HSE06 gives In-site Er in cubic In2O3 (C2-symmetric In site, charge +2) a d(Er–O) for the 2 closest O atoms of 2.17 Å, a k_stretch(Er–O) for the 2 nearest O atoms of 7.5 eV/Å², an interatomic distance r(Er–O) to the 3rd through 4th closest O atoms of 2.19 Å, an Er–O bond-stretching force constant k (3rd–4th closest O atoms) of 7.4 eV/Å², a distance from Er to each of its 5th through 6th closest O neighbors of 2.20 Å and an Er–O stretching force constant for the 5th to 6th nearest O atoms of 5.7 eV/Å².